Computed values

formula; symmetry; system; method; remark; result
ZrNbNO3(100) surface; P2_1; slab thickness = 14.9 Å; OFR2; -; ionization potential (IP) 6.7 eV
Sc2CoSiGe(001) surface; C2/m; slab thickness = 8.3 Å; r²SCAN+rVV10; -; E_vac − EF 3.5 eV
K6CuSi2O8; P-1; P on the O site (site 4 of 4), substituted fraction x = 1/16; hybrid DFT (HSE06); -; "calculated largest gap near EF 1.606 eV; largest local spin magnetic moment μ_spin 0.683 μB"
Sc5IrPt4; P4/mmm; neutral Pt vacancy (14-fold site), cell size N_atoms = 40; DFT (r2SCAN); -; N(E) within ~0.4 eV of EF 0.591 states/eV per atom
CsTl3Cd2Ti2O8; P-4; -; BEEF-vdW; -; heat of formation -1.8 eV atom⁻¹
Fe8Co2Pd4CuNi; I4/mmm; -; DFT (PBEsol); -; "crystallographic density Dx 9.553 g/cm3; ⟨dNN⟩ 2.539 Å; cell length a 7.271 Å; c-axis lattice parameter 7.315 Å; average distance from Ni to its 12 nearest neighbors 2.589 Å; average distance from Cu to its 12 nearest neighbors 2.598 Å"
WRh3; Pmmn; (100) surface, 4.3 Å film; DFT (PBEsol); -; calculated band gap Eg 0.0 eV
Ni2Cu2Al3; R3m; -; DFT (PBEsol); -; N(E) within ~0.4 eV of EF 0.561 states/eV per atom
D019 WCo3; -; Ge on the W site, substituted fraction x = 1/6; DFT (r2SCAN); doubtful; total magnetic moment per cell 8.483 μB
Zr2Ti3C5; Immm; (001) surface, 7.9 Å film; SOGGA; doubtful: it includes the strain energy of another functional's geometry; E_surf 3.6 J m⁻²
A15 Nb3Ge; -; Rh on the Ge site, substituted fraction x = 1/8; DFT (r2SCAN); -; N(E) within ~0.4 eV of EF 0.934 states/eV per atom
Al5P4Sb(100) surface; I-4; slab thickness = 17.7 Å; hybrid DFT (HSE06); -; ionization potential (IP) 5.4 eV
Cs2Lu2Bi2S; I4/mmm; neutral Lu vacancy, relative to the pure elements, supercell of 35 atoms; DFT (r2SCAN); -; formation energy 3.0 eV
HfNi4P2(001) surface; P4_2/mnm; slab thickness = 3.5 Å; r²SCAN+rVV10; -; calculated band gap Eg 0.0 eV
Cd4Zn4S5Te3; P3m1; neutral Zn vacancy (next to 4 Te), cell size N_atoms = 48; DFT (r2SCAN); doubtful: the moment doesn't fit the electron count, so bands are partly filled on this k-mesh; "total magnetic moment per cell 0.534 μB; largest local spin magnetic moment μ_spin 0.056 μB"
Y3AlN; Pm-3m; Si on the Al site, substituted fraction x = 1/8; DFT (PBEsol); -; N(E) within ~0.4 eV of EF 0.404 states/eV per atom
Fr2LuAgBr6; I4/mmm; S on the Br site, substituted fraction x = 1/18; DFT (PBEsol); -; substitution energy E_sub 2.4 eV
Cd8SeTe7; Pmm2; -; DFT (PBEsol); -; "absorption edge at α = 10 μm⁻¹ 2.099 eV; reflectivity R(λ = 589 nm) 31.17 %; optical extinction coefficient at a wavelength of 589 nm 0.474"
Zr2FePt9; P4/mmm; neutral Fe antisite on the Pt site (site 1 of 4), cell size N_atoms = 24; DFT (PBEsol); not the ground state; "mean radial shift ⟨Δr⟩ of the defect's first neighbours (negative if inward) -0.027 Å; maximum host-atom displacement 0.049 Å"
Al6C3N2; R-3m; Bi substituting for Al (next to 3 C), 1 in 18; DFT (LDA); -; "total magnetic moment per cell 0.000 μB; largest local spin magnetic moment μ_spin 0.000 μB"
NiPt2I9; P321; -; PBEsol+DMFT; -; "largest local d moment surviving at long times in the paramagnet 0.855 μB; highest instantaneous on-site magnetic moment of the d electrons 1.020 μB"
Ta2CN(110) surface; Cmc2_1; slab thickness = 8.2 Å; mBEEF; -; N(E) within ~0.2 eV of EF 0.374 states/eV per atom
Ir4Cu3O12; Im-3; neutral Cu vacancy, relative to the pure elements, supercell of 38 atoms; r²SCAN+rVV10; -; formation energy 2.1 eV
Nb2WSe2Te4; P3m1; -; DFT (r2SCAN); -; N(E) within ~0.4 eV of EF 0.581 states/eV per atom